Simulation summary

Q: What does PBEsol ΔSCF on r2SCAN geometries give for Mg on Hf's site next to Y on Zr's site in HfZrO4 in Pc (polar orthorhombic phase, Hf and Zr in alternate (001) planes, charge -1, atom: O with 1 O at 1.50 Å, 1 Mg at 2.22 Å, 1 Y at 2.29 Å and 1 Zr at 2.34 Å, 2.2 Å from the defect) (remark: such values missed their lab check; less sure, as charge may have moved towards the hole)?
A: The core-level O 1s binding-energy shift (relative to the same site in the perfect crystal) is 2.13 eV and the core-level O 1s binding-energy shift (relative to the mean over O's sites in the perfect crystal) is 1.90 eV.

Q: What does HSE06 ΔSCF on r2SCAN geometries give for an O atom (of a hydroxyl; neighbours Zn at 2.04 Å (which has 5 O), Zn at 2.04 Å (4 O), Zn at 2.09 Å (4 O); H at 1.002 Å; 1.0 Å from the defect) at interstitial H (charge -1; as a hydroxyl; nearest metals Zn at 2.3 Å, Zn at 2.5 Å, Zn at 2.5 Å, Zn at 2.6 Å and Ga at 2.9 Å) in amorphous phase of In-Ga-Zn-O with 1:1:4 cation stoichiometry (remark: a learned potential made the glass; it may ionize in a larger cell; metals trap two of the electrons, and in HSE06 such forms are almost never as stable as charge +1; includes a lasting rearrangement of the glass; without the cell's charged background, about 0.2 eV higher per unit of positive charge)?
A: The core-level O 1s binding-energy shift (relative to its element's mean in the defect-free film) is 1.02 eV.